DFT results

When SmCu(CN2)2 in R-3m is calculated with HSE06 (remark: 4f levels left out), the calculated band-gap energy is 2.92 eV.
When Sc2Zr3S9 in C2/m is calculated with r2SCAN, the cell volume per atom is 23.1 Å³/atom.
When Zr6B4AsN3 in P-6m2 is calculated with r2SCAN, the volumetric mass density is 6.78 g/cm³, the signed distance to the hull of all other phases (positive above) is 126 meV per atom, the crystal binding energy relative to isolated atoms is 6.80 eV per atom and the N(E_F) is 0.26 per eV per atom.
When the (10-11) face of RhTc2O6 in P-31m is calculated with r2SCAN, the surface energy γ is 1.28 J/m^2.